Simulation summary

Within r2SCAN meta-GGA, the Cu–C complex (Cu$_{i}$–C$_{O}$) in baddeleyite-type HfO$_2$ (remark: a level of C_O–Cu_i may be missing) is found to have a pair binding energy for C$_{O}$ (q = -1) + Cu$_{i}$ (q = +1) → (C$_{O}$–Cu$_{i}$) (q = 0) (energy released on pairing) of 1.77 eV and a pair binding energy for C$_{O}$ (q = -2) + Cu$_{i}$ (q = +1) → (C$_{O}$–Cu$_{i}$) (q = -1) (energy released on pairing) of 1.80 eV.